CsAcSe2 in R-3m
functional: r2SCAN+rVV10 shifted to the HSE06 gap
ordinary refractive index at 589 nm: 2.29
refractive index at 589 nm for light polarized along c: 2.20

RbAuBr<sub>2</sub> in R-3m
functional: r2SCAN shifted to the HSE06 gap+SOC
ordinary refractive index at 589 nm: 1.56
refractive index at 589 nm for light polarized along c: 1.79

ZrO<sub>2</sub> in Pnma
functional: r2SCAN shifted to the HSE06 gap
RI at 589 nm (along a): 2.14
refractive index along the b axis at 589 nm: 2.22
refractive index at 589 nm for light polarized along c: 2.20
observed: ZrO2 (phase not stated): refractive index = 2.2 (at 633 nm), refractive index = 2.19

Y<sub>2</sub>CSe in P6<sub>3</sub>/mmc
functional: r2SCAN shifted to the HSE06 gap
ordinary refractive index at 589 nm: 3.11
refractive index at 589 nm for light polarized along c: 3.61